DFT results

compound; symmetry; system; method; d_min(P-Si) [Å]; d_min(P-Ta) [Å]; P–vacancy distance (vacancy on the nearest ideal Si site) [Å]
tantalum disilicide; P6222, no. 180; phosphorus hopping between interstitial positions, P kick-out mechanism on the Si sublattice, rate-limiting saddle for three-dimensional diffusion, 4 Si and 3 Ta around P, host Si relaxed off-site; r2SCAN meta-GGA; 2.17; 2.49; 1.43